DFT results

## Ag1 Cd1 Cu1 Ge1 Se4 (space group No. 82), Ga incorporated on the Cd sublattice, sublattice concentration 1/4
PBEsol results
substitution energy: 0.37 eV

## LaIr2GeSi (space group I4mm), (100) surface, 16.5 Å film
HISS results
calculated band gap: 0.00 eV

## HfNb2Te6 (space group C2/m)
r²SCAN+D3(BJ) results
energy of formation: -0.62 eV/atom

## ordered Cd₀.₁₂₅Hg₀.₁₂₅Zn₀.₇₅Te (space group No. 8), neutral Cd interstitial, 32-atom simulation cell, with respect to the elemental phases
PET-OMat-S (machine-learned potential) results
defect formation energy: 0.75 eV